Q: What does DFT-r2SCAN give for Zr-substituted InAs (F-43m, 3.12% Zr occupancy on the In site, 5.6×10²⁰ cm⁻³) (periodic array of neutral dopants, at the undoped r2SCAN+rVV10 lattice, site symmetry 222, no spin-orbit coupling) (remark: not checked against measurements; another form is close in energy, and other methods may prefer it; dopant states pin the Fermi level, so the carrier count is an estimate)?
A: The minority-channel Zr d-level centroid in the conduction band, E − E_VBM is 1.94 eV, the bottom of the minority-spin Zr d level in the conduction band above the valence band edge is 1.64 eV, the E_top(Zr d, minority spin, in CB) − E_VBM is 2.31 eV, the degree of filling of the minority-spin zirconium d impurity level lying in the conduction band is 0.0 % and the share on Zr of the minority-spin Zr d level in the conduction band is 38 %.